DFT results

GGA-PBE run on Sb8Se6TeS5, two-dimensional (2D) nanosheet (remark: doubtful: it includes the strain energy of another functional's geometry) finished: mixing energy relative to isostructural Sb4Se3Te3 and Sb4Se3S3 sheets = 6.072 meV atom⁻¹